gaseous NCO, name: the neutral radical of the isocyanato ligand; binary-encounter-Bethe (BEB) theory on G0W0 levels//ωB97X-D3(BJ) (remark: not checked against measurements); total ionisation cross section σ_ion for 15 eV electrons: 0.191 Å²; total ionisation cross section σ_ion for 20 eV electrons: 0.908 Å²; total ionisation cross section σ_ion for 30 eV electrons: 2.32 Å²; total ionisation cross section σ_ion for 50 eV electrons: 3.77 Å²; total ionisation cross section σ_ion for 70 eV electrons: 4.28 Å²; total ionisation cross section σ_ion for 100 eV electrons: 4.41 Å²
gaseous ZrF2Cl2, name: dichlorodifluorozirconium; binary-encounter-Bethe (BEB) theory on G0W0 levels//ωB97X-D3(BJ) (remark: not checked against measurements); total ionisation cross section σ_ion for 15 eV electrons: 0.988 Å²; total ionisation cross section σ_ion for 20 eV electrons: 3.77 Å²; total ionisation cross section σ_ion for 30 eV electrons: 7.77 Å²; total ionisation cross section σ_ion for 50 eV electrons: 11.3 Å²; total ionisation cross section σ_ion for 70 eV electrons: 12.3 Å²; total ionisation cross section σ_ion for 100 eV electrons: 12.3 Å²
gaseous BrF5, name: bromine pentafluoride; binary-encounter-Bethe (BEB) theory on G0W0 levels//ωB97X-D3(BJ) (remark: not checked against measurements); total ionisation cross section σ_ion for 15 eV electrons: 0.0471 Å²; total ionisation cross section σ_ion for 20 eV electrons: 1.11 Å²; total ionisation cross section σ_ion for 30 eV electrons: 3.85 Å²; total ionisation cross section σ_ion for 50 eV electrons: 7.04 Å²; total ionisation cross section σ_ion for 70 eV electrons: 8.46 Å²; total ionisation cross section σ_ion for 100 eV electrons: 9.15 Å²
gaseous SO2H2, name: dihydridodioxosulfur; binary-encounter-Bethe (BEB) theory on G0W0 levels//ωB97X-D3(BJ) (remark: not checked against measurements); total ionisation cross section σ_ion for 15 eV electrons: 0.441 Å²; total ionisation cross section σ_ion for 20 eV electrons: 1.59 Å²; total ionisation cross section σ_ion for 30 eV electrons: 3.69 Å²; total ionisation cross section σ_ion for 50 eV electrons: 5.76 Å²; total ionisation cross section σ_ion for 70 eV electrons: 6.44 Å²; total ionisation cross section σ_ion for 100 eV electrons: 6.56 Å²